First-principles data

Q: What does r²SCAN give for Zr3Sn4Sb2 (zirconium tin antimonide) in C2?
A: The shear modulus is 64 GPa and the Young's modulus is 157 GPa.

Q: What does r²SCAN give for the Zr-Mo-In compound Zr2MoIn in Fm-3m?
A: The shear modulus is 37 GPa and the Young's modulus is 101 GPa.

Task: estimate the r²SCAN result for BaO2·8H2O in C2/c.
Answer: shear modulus 13 GPa and Young's modulus 34 GPa

Task: estimate the r2SCAN+U result for MnB2O4 in P21/c.
Answer: shear modulus 102 GPa and Young's modulus 257 GPa

Q: What does r²SCAN give for CrNb3S6 (chromium niobium sulfide) in P6_322?
A: The shear modulus is 72 GPa and the Young's modulus is 170 GPa.

Task: estimate the r²SCAN result for the Mn-Pd compound Mn3Pd7 in C2/m.
Answer: shear modulus 57 GPa and Young's modulus 153 GPa

Q: What does r2SCAN+D4 give for AuGeSe in Pbcn?
A: The shear modulus is 23 GPa and the Young's modulus is 60 GPa.

Q: What does r²SCAN give for grattarolaite (Fe3O3(PO4))?
A: The shear modulus is 54 GPa and the Young's modulus is 144 GPa.

Task: estimate the r²SCAN result for Ba3Cu2O5 (barium copper oxide) in Immm.
Answer: shear modulus 47 GPa and Young's modulus 120 GPa

Task: estimate the r2SCAN+rVV10 result for PbCrO(BO3) in Pnma.
Answer: shear modulus 50 GPa and Young's modulus 127 GPa

Task: estimate the r²SCAN result for strontium metatantalate (SrTa2O6) in Pbam.
Answer: shear modulus 64.9 GPa and Young's modulus 168 GPa

Task: estimate the r2SCAN+U result for LaSm3Fe4O12 (lanthanum samarium iron oxide) in Pm.
Answer: shear modulus 86 GPa and Young's modulus 224 GPa